According to HISS, Ti on Ga's site with added H near the interface of amorphous Al2O3 on β-Ga2O3(-201) (2.3 Å into the β-Ga2O3 from interface 1) (remark: one site in one model; its depth differs with its charge; not checked against measurements) has a transition level above valence band of β-Ga2O3 (+2/+1) of 3.57 eV and a transition level above valence band of β-Ga2O3 (+1/-1) of 5.18 eV. At the HSE level, interstitial H near the amorphous SiO2/β-Ga2O3(-201) interface (5.9 Å into the amorphous SiO2 from interface 2, bonded to 1 O at charge +1, bonded to 1 Si at charge -1) (remark: one site in one model; one charge is only metastable; its depth differs with its charge; this method missed its lab check) shows a transition level above valence band of β-Ga2O3 (+1/0) of 5.11 eV, a transition level below conduction band of β-Ga2O3 (+1/0) of -0.92 eV, a transition level above valence band of amorphous SiO2 (+1/0) of 5.65 eV and a transition level below conduction band of amorphous SiO2 (+1/0) of 1.83 eV.